Q: What does DFT-LDA give for a sheet of Na2ZrCl6 in R-3 (1 layer) (remark: doubtful: it includes the strain energy of another functional's geometry)?
A: The ΔHf is -1.99 eV atom⁻¹.

Task: estimate the rVV10 result for an atomically thin sheet of PtSSe in R-3m, rhombohedral (2-layer).
Answer: E_vac − E_CBM 5.24 eV

Task: estimate the PET-OMat-S (machine-learned potential) result for a neutral Cu monovacancy (VCu) (next to 12 Cu) in Cu7Zn in Fm-3m, cubic (in the copper-rich limit, using a cell of 32 atoms).
Answer: formation energy 1.13 eV

Q: What does PBEsol+D3(BJ) give for Au2SrZn2 in I4/mmm, tetragonal?
A: The DOS near EF (about ±0.2 eV) is 0.411 states/eV per atom.

Task: estimate the r²SCAN result for SrGa2B2O7 in R32.
Answer: ΔHf -2.53 eV atom⁻¹

Task: estimate the MACE-MPA-0+D3(BJ) (machine-learned potential) result for K2NaO4Sb in I-4, tetragonal.
Answer: ΔHf -1.79 eV atom⁻¹

Q: What does HSE give for the (100) surface of gadolinium ditelluride in P4/nmm, tetragonal (slab thickness = 11.0 Å)?
A: The largest single-site spin moment (m_max) is 7.085 μ_B.

Q: What does HSE give for Sn on the Sb site (SnSb) (site 1 of 4) in Al7AsP2Sb4 in R3m, rhombohedral (1/16 substitution)?
A: The theoretical E_LUMO − E_HOMO is 0.000 eV.

Q: What does PET-OMAD-S (machine-learned potential) give for ordered W0.8Mo0.2C in P-6m2, hexagonal?
A: The C44 is 257.6 GPa and the Poisson's ratio (Hill) is 0.220.

Task: estimate the GGA-PBEsol result for Zr on the W site (ZrW) (site 1 of 3) in ordered Ta0.5Nb0.5W2Mo in P-4m2, tetragonal (with 12.5% zirconium).
Answer: DOS near EF (about ±0.4 eV) 0.560 states/eV per atom

Task: estimate the TM result for a neutral O monovacancy (VO) in La3OZn in Imma, orthorhombic (cell size N_atoms = 30).
Answer: DOS near EF (about ±0.4 eV) 0.835 states/eV per atom

Task: estimate the DFT-LDA result for a neutral interstitial Ar atom (Ar_i) in GaO2Tl in Ima2, orthorhombic (cell size N_atoms = 32).
Answer: theoretical largest Eg near the Fermi energy 1.831 eV and theoretical E_LUMO − E_HOMO 1.831 eV

Task: estimate the OFR2 result for the (0001) surface of ruthenium metal in R-3m, rhombohedral (slab thickness = 17.1 Å).
Answer: DOS near EF (about ±0.2 eV) 1.006 states/eV per atom

Q: What does HSE06+D3(BJ) give for a sheet of IrSnS4 in P2/m (1 layer) (remark: doubtful: it includes the strain energy of another functional's geometry)?
A: The ΔHf is -0.34 eV atom⁻¹.

Q: What does GGA-PBEsol give for Co on the Ir site (CoIr) in IrTa4 in I4/m, tetragonal (1/5 substitution)?
A: The DOS near EF (about ±0.4 eV) is 0.710 states/eV per atom.

Task: estimate the r²SCAN result for the (010) surface of strontium carbonate in P21/m, monoclinic (slab thickness = 10.1 Å).
Answer: ionization potential (IP) 6.32 eV